HSE06 hybrid DFT gives Rb2TlFeO4 [I-4, No. 82] (remark: not the ground state) a computed VBM–CBM gap of 2.22 eV.
r2SCAN meta-GGA predicts that the BaMg3Ga2(100) surface [C2/m, No. 12] (7.7 Å thick) has an E_surf of 0.70 J/m^2.
r2SCANh predicts that Se substituting for O (site 1 of 2) in CdTlN3O6 [R3] (4.17% Se) has a computed largest E_g near the Fermi energy of 2.463 eV and a computed highest occupied to lowest unoccupied eigenvalue gap of 2.463 eV.
DFT (PBEsol) gives the Sr2RuCuO6(100) surface [I4/m, No. 87] (7.9 Å thick) an E_surf of 0.83 J/m^2.